Computed values

Crystal  Theory  Remark  Electrode work function (WF) after interface cleavage [eV]  W_sep (unrelaxed) [J m⁻²]
Sn3Zn/amorphous zirconia interface  r²SCAN  a learned potential made the glass  4.28  0.579